compound & space group & observed & method & calculated minimum direct energy gap [eV] \\
\hline
chalcopyrite ZnGeP2 & I-42d & smallest direct gap = 2.39 eV (300 K, reflectance spectra) & DFT (r2SCAN) & 1.63 \\